Computed values

Q: What does r2SCAN+rVV10 give for a C atom (in C13H17O4Zr; bonded to 3 H and O) of the adsorbed product of the step O-Zr(MeCp)2(OMe)* + O3 → O-Zr(MeCp)(OMe)(MeCpO3)* (earlier: Zr(MeCp)2Me(OMe) binds at O-H and loses Me as CH4) on α-cristobalite SiO2(101) with 4.9 single silanols per nm² (coverage 0.61 per nm²) (remark: the product may have lower forms)?
A: The bonded C–H distance is 1.09 angstrom, the bonded C–O distance is 1.43 angstrom and the height above the topmost non-hydrogen atom of the adsorbate-free surface is 2.3 angstrom.